Computed values

According to rVV10, Hf_Si (q = 0) in Sn₂HfSiO₆ [R3] (40 atoms/cell) has an average outward movement of the atoms coordinating the defect site of 0.252 Å and a maximum atomic displacement in the host lattice of 0.272 Å.
At the r²SCAN level, a neutral Ni vacancy in MoNi3 [P63/mmc] (24-atom cell) shows an average outward movement of the atoms coordinating the defect site of -0.022 Å and a maximum atomic displacement in the host lattice of 0.096 Å.